First-principles data

amorphous InGaZnO4 of low density (5.24 g/cm³), In atom (bonded to 4 O; 3.15 Å from the defect) at an O vacancy (charge 0; the missing O was bonded to 2 In, 1 Ga and 1 Zn; nearest metals Ga at 1.6 Å, Zn at 1.7 Å, In at 2.5 Å, In at 3.2 Å and Ga at 3.8 Å)
functional: LAK on r²SCAN geometries
remark: such values missed their lab check, which had only other elements; a learned potential made the glass
C_Q(¹¹⁵In): -297 MHz

amorphous In-Zn oxide (In:Zn = 2:1), In atom (bonded to 7 O; to 6 O without the defect; 3.93 Å from the defect) at an O vacancy holding two H (charge 0; as two H on metals; the missing O was bonded to 4 In; nearest metals In at 2.1 Å, In at 2.2 Å, In at 2.7 Å, In at 3.0 Å and In at 3.5 Å)
functional: HSE06 on r²SCAN geometries
remark: such values missed their lab check, which had only other elements; a learned potential made the glass; the structure isn't a minimum in HSE06
C_Q(¹¹⁵In): -179 MHz

a-InGaZnO (In:Ga:Zn = 4:2:3), In atom (bonded to 5 O at 2.11 to 2.19 Å), no defects, quench #5
functional: HSE06 on r²SCAN geometries
remark: such values missed their lab check, which had only other elements; a learned potential made the glass
C_Q(¹¹⁵In): 204 MHz

amorphous In-Ga-Zn oxide (In:Ga:Zn = 10:1:1), In atom (with a share of the trapped electrons; neighbours O at 2.11, 2.15, 2.16 and 2.16 Å; nearest metal In at 3.05 Å; 1.97 Å from the defect) at an O vacancy (charge 0; the missing O was bonded to 4 In; nearest metals In at 2.0 Å, In at 2.0 Å, In at 2.5 Å, In at 3.0 Å and Zn at 3.4 Å)
functional: HSE06 on r²SCAN geometries
remark: such values missed their lab check, which had only other elements; a learned potential made the glass; it may ionize in a larger cell
C_Q(¹¹⁵In): -190 MHz
quadrupole asymmetry parameter η: 0.68

amorphous In2O3, In atom (bonded to 6 O; 3.98 Å from the defect) at an O vacancy (charge 0; the missing O was bonded to 3 In; nearest metals In at 1.9 Å, In at 2.4 Å, In at 3.1 Å, In at 3.7 Å and In at 3.8 Å)
functional: DFT-r2SCAN
remark: such values missed their lab check, which had only other elements; a learned potential made the glass; the structure isn't a minimum in HSE06; it may ionize in a larger cell; includes a lasting rearrangement of the glass
C_Q(¹¹⁵In): -157 MHz
quadrupole asymmetry parameter η: 0.74

a-InGaZnO (In:Ga:Zn = 5:1:3), In atom (bonded to 5 O at 2.08 to 2.23 Å), no defects, quench #1
functional: r²SCAN with semicore states
remark: such values missed their lab check, which had only other elements; a learned potential made the glass
C_Q(¹¹⁵In): -170 MHz

amorphous In-Ga-Zn oxide (In:Ga:Zn = 2:2:1), In atom (bonded to 6 O; 3.57 Å from the defect) at interstitial H (charge -1; as H on metal; nearest metals Zn at 1.6 Å, In at 2.0 Å, In at 3.3 Å, Ga at 3.4 Å and In at 3.6 Å)
functional: LAK on r²SCAN geometries
remark: such values missed their lab check, which had only other elements; a learned potential made the glass; usually not the lowest form at this charge; includes a lasting rearrangement of the glass
C_Q(¹¹⁵In): 153 MHz

a-InGaZnO (In:Ga:Zn = 2:3:1), In atom (bonded to 6 O at 2.09 to 2.41 Å), no defects, quench #2
functional: r²SCAN with semicore states
remark: such values missed their lab check, which had only other elements; a learned potential made the glass
C_Q(¹¹⁵In): -277 MHz

a-InZnO (In:Zn = 1:1), In atom (bonded to 5 O; 3.94 Å from the defect) at an O vacancy (charge 0; the missing O was bonded to 1 In and 3 Zn; nearest metals Zn at 1.4 Å, Zn at 1.8 Å, Zn at 1.9 Å, In at 2.3 Å and Zn at 3.0 Å)
functional: DFT-r2SCAN
remark: such values missed their lab check, which had only other elements; a learned potential made the glass
C_Q(¹¹⁵In): 149 MHz
quadrupole asymmetry parameter η: 0.72

amorphous In-Ga-Zn oxide (In:Ga:Zn = 3:1:2), In atom (bonded to 5 O at 2.06 to 2.31 Å), defect-free, quenched sample 5
functional: r²SCAN with semicore states
remark: such values missed their lab check, which had only other elements; a learned potential made the glass; the sign means little, as η is near 1
C_Q(¹¹⁵In): 142 MHz

a-InZnO (In:Zn = 5:1), In atom (bonded to 6 O; 3.26 Å from the defect) at interstitial H (charge -1; as H on metal; nearest metals In at 2.0 Å, In at 2.0 Å, In at 2.7 Å, In at 3.1 Å and In at 3.2 Å)
functional: LAK on r²SCAN geometries
remark: such values missed their lab check, which had only other elements; a learned potential made the glass; usually not the lowest form at this charge; includes a lasting rearrangement of the glass
C_Q(¹¹⁵In): -175 MHz

a-InGaZnO (In:Ga:Zn = 4:1:1), In atom (bonded to 5 O; 3.77 Å from the defect) at an O vacancy holding one H (charge -1; as H on metal; the missing O was bonded to 3 In and 1 Zn; nearest metals Zn at 1.6 Å, In at 2.1 Å, In at 2.2 Å, In at 3.6 Å and In at 3.7 Å)
functional: HSE06 on r²SCAN geometries
remark: such values missed their lab check, which had only other elements; a learned potential made the glass; it may ionize in a larger cell; metals trap two of the electrons, and in HSE06 such forms are almost never as stable as charge +1; includes a lasting rearrangement of the glass
C_Q(¹¹⁵In): 182 MHz

a-InGaZnO (In:Ga:Zn = 1:3:2), In atom (bonded to 6 O; to 5 O without the defect; 3.74 Å from the defect) at an O vacancy holding one H (charge +1; as H on metal; the missing O was bonded to 3 Ga and 1 Zn; nearest metals Ga at 1.8 Å, Ga at 2.2 Å, Ga at 2.3 Å, Zn at 2.3 Å and Ga at 2.9 Å)
functional: LAK on r²SCAN geometries
remark: such values missed their lab check, which had only other elements; a learned potential made the glass
C_Q(¹¹⁵In): 239 MHz

amorphous In-Ga-Zn oxide (In:Ga:Zn = 1:1:2), In atom (bonded to 5 O at 2.05 to 2.51 Å), defect-free, quenched sample 1
functional: HSE06 on r²SCAN geometries
remark: such values missed their lab check, which had only other elements; a learned potential made the glass
C_Q(¹¹⁵In): -348 MHz

a-InGaZnO (In:Ga:Zn = 2:1:1), In atom (bonded to 5 O at 2.04 to 2.21 Å), no defects, quench #4
functional: LAK on r²SCAN geometries
remark: such values missed their lab check, which had only other elements; a learned potential made the glass
C_Q(¹¹⁵In): 240 MHz

a-InGaZnO (In:Ga:Zn = 2:1:2), In atom (bonded to 5 O; 3.31 Å from the defect) at interstitial H (charge -1; as H on metal; nearest metals In at 1.8 Å, In at 2.0 Å, In at 3.0 Å, Ga at 3.0 Å and Zn at 3.2 Å)
functional: LAK on r²SCAN geometries
remark: such values missed their lab check, which had only other elements; a learned potential made the glass; usually not the lowest form at this charge
C_Q(¹¹⁵In): -175 MHz

a-InGaZnO (In:Ga:Zn = 3:2:1), In atom (bonded to 6 O at 2.10 to 2.27 Å), no defects, quench #1
functional: r²SCAN with semicore states
remark: such values missed their lab check, which had only other elements; a learned potential made the glass
C_Q(¹¹⁵In): 163 MHz

amorphous In-Ga-Zn oxide (In:Ga:Zn = 3:1:1), In atom (bonded to 6 O at 2.04 to 2.40 Å), defect-free, quenched sample 3
functional: DFT-r2SCAN
remark: such values missed their lab check, which had only other elements; a learned potential made the glass
C_Q(¹¹⁵In): 287 MHz
quadrupole asymmetry parameter η: 0.47

amorphous In-Ga oxide (In:Ga = 3:1), In atom (bonded to 6 O; to 5 O without the defect; 3.38 Å from the defect) at an O vacancy holding one H (charge +1; as H on metal; the missing O was bonded to 3 In and 1 Ga; nearest metals Ga at 1.7 Å, In at 2.2 Å, In at 2.5 Å, Ga at 3.3 Å and In at 3.4 Å)
functional: LAK on r²SCAN geometries
remark: such values missed their lab check, which had only other elements; a learned potential made the glass
C_Q(¹¹⁵In): -242 MHz

a-InGaO (In:Ga = 2:1), In atom (bonded to 6 O at 2.06 to 2.35 Å), no defects, quench #2
functional: DFT-r2SCAN
remark: such values missed their lab check, which had only other elements; a learned potential made the glass
C_Q(¹¹⁵In): 109 MHz
quadrupole asymmetry parameter η: 0.64

a-InGaZnO (In:Ga:Zn = 5:1:6), In atom (bonded to 6 O at 2.09 to 2.32 Å), no defects, quench #1
functional: LAK on r²SCAN geometries
remark: such values missed their lab check, which had only other elements; a learned potential made the glass
C_Q(¹¹⁵In): 183 MHz

a-InGaO (In:Ga = 1:1), In atom (bonded to 5 O; 3.76 Å from the defect) at an O vacancy (charge 0; the missing O was bonded to 1 In and 2 Ga; nearest metals Ga at 1.4 Å, Ga at 1.6 Å, In at 2.6 Å, In at 3.8 Å and In at 3.9 Å)
functional: DFT-r2SCAN
remark: such values missed their lab check, which had only other elements; a learned potential made the glass; the sign means little, as η is near 1
C_Q(¹¹⁵In): 168 MHz
quadrupole asymmetry parameter η: 0.94